First-principles data

crystal; space group; case; theory; magnetic moment of Sb [μB]; relaxation volume [Å³]; shortest Sb-Nb distance [Å]; shortest Sb-Si distance [Å]
hexagonal niobium disilicide (NbSi₂); #180; additional atom of antimony, kick-out configuration on an Si site; r2SCAN; 0; 26.3; 2.70; 2.71